* Cd$_3$Zn$_5$S$_6$Te$_2$ (space group P3m1, No. 156): hybrid DFT (HSE06) heat of formation -0.77 eV atom⁻¹
* LaZrNbO$_6$ (space group P$\bar{3}$1c, No. 163): MS2 (remark: doubtful: it includes the strain energy of another functional's geometry) heat of formation -3.27 eV atom⁻¹
* ZrPd$_2$O$_6$ (space group P$\bar{3}$1m, No. 162): DFT-LDA heat of formation -1.74 eV atom⁻¹
* NbRu$_5$CoAl$_5$ (space group I$\bar{4}$m2, No. 119): DFT (r2SCAN) heat of formation -0.70 eV atom⁻¹
* SbGa$_3$Se$_6$ (space group P2$_1$/m, No. 11): vdW-DF-C09 (remark: doubtful: it includes the strain energy of another functional's geometry) heat of formation -0.43 eV atom⁻¹
* BaPbSn$_2$O$_6$ (space group P4/mmm, No. 123): revTPSS (remark: doubtful: it includes the strain energy of another functional's geometry) heat of formation -1.85 eV atom⁻¹
* SrPdPO$_6$ (space group P312, No. 149): DFT (r2SCAN) heat of formation -1.75 eV atom⁻¹
* CoPt4Ni3Si4 (space group Pm): TPSS (remark: doubtful: it includes the strain energy of another functional's geometry) heat of formation -0.60 eV atom⁻¹